## alpha-quartz SiO2 (P3221), B on Si's site next to interstitial F, charge -1, spin 1/2, about C1 symmetry, nucleus: F with 1 Si at 1.64 Å, part of the defect, 2.36 Å from the atom with the most spin
PBEsol on HSE06 geometries results
remark: in a test radical the isotropic part was over 25% off the all-electron value
isotropic ¹⁹F hyperfine coupling a: 1.49 MHz
axial ¹⁹F hyperfine coupling b (A∥ = a + 2b): 14.5 MHz

## 4H-SiC, point defect F_C, 4H polytype, charge 0, spin 1/2, on the quasi-cubic site of C, about Cs symmetry, nucleus: F with 1 Si at 1.65 Å, part of the defect, 2.27 Å from the atom with the most spin
HSE06 results
remark: in a test radical the isotropic part was over 25% off the all-electron value
isotropic ¹⁹F hyperfine coupling a: 160 MHz
axial ¹⁹F hyperfine coupling b (A∥ = a + 2b): 15.9 MHz

## o-HfO2 (Pca2_1), point defect F_O, charge 0, spin 1/2, on the O site with 3 Hf at a mean 2.10 Å, about C1 symmetry, nucleus: F with 3 Hf at 2.19 to 2.28 Å and 1 O at 2.49 Å, part of the defect, 2.19 Å from the atom with the most spin
PBEsol on HSE06 geometries results
remark: this charge is never the stable one; the electron may be partly the host's own; in a test radical the isotropic part was over 25% off the all-electron value
isotropic ¹⁹F hyperfine coupling a: -3.55 MHz
axial ¹⁹F hyperfine coupling b (A∥ = a + 2b): 3.01 MHz

## InGaZnO4 (P2/m), F on O's site next to interstitial F, Ga and Zn ordered in rows, charge +2, spin 1, on the O site with 2 Ga and 2 Zn at a mean 1.99 Å, about C1 symmetry, nucleus: F with 1 Ga at 1.89 Å and 2 Zn at 2.00 to 2.03 Å, part of the defect, 4.51 Å from the atom with the most spin
r²SCAN on HSE06 geometries results
remark: the defect's images may have set the spin's place; in a test radical the isotropic part was over 25% off the all-electron value
isotropic ¹⁹F hyperfine coupling a: 7.03 MHz
axial ¹⁹F hyperfine coupling b (A∥ = a + 2b): 18.6 MHz